Computed values

Hf2Au2InGa in P-4m2 was studied in RPA@r2SCAN, where its energy of mixing ΔE_mix (reference states: HfAuIn and HfAuGa, both in space group F-43m) equals 15.86 meV/atom.